Calculated properties

Calculations on Pd migration by the vacancy mechanism in Ru2Al3 (I4/mmm) (starting from Pd on Al's site and a vacancy of Al, whose lowest pair has Pd moved to Ru's site) with r2SCAN (remark: not checked against measurements; the host rearranges differently round the pair and the lone vacancy) yield a solute–vacancy binding enthalpy at 0 K (positive when the pair is bound) of 0.58 eV.